| formula | system | theory | remark | base-10 logarithm of the per-site net rate in s⁻¹ at 150 °C, assuming no competing reactions | base-10 logarithm of the per-site net rate in s⁻¹ at 250 °C, assuming no competing reactions | base-10 logarithm of the per-site net rate in s⁻¹ at 350 °C, assuming no competing reactions | base-10 logarithm of the per-site net rate in s⁻¹ at 450 °C, assuming no competing reactions |
|---|---|---|---|---|---|---|---|
| amorphous HfO2 film surface with an areal OH density of 6.7/nm² | reaction C8H11O3Si* + H2O → C8H12O3Si + OH* at a full inhibitor layer of trimethoxy(phenyl)silane (bound by SiPh(OMe)3 + H* → SiC8H11O2* + CH4O; 2.5 per nm²), 10 Pa gas pressure, 1.19 nm² cell | transition-state theory on HSE06-D3(BJ)//r²SCAN+rVV10 | r2SCAN+rVV10 missed its lab check on layers' densities and losses; a higher saddle may lie on the way; an unconfirmed saddle; one patch of a glass that a learned potential made; the loss may only thin the layer; with estimated vibrations | -5.4 | -4.2 | -3.4 | -2.7 |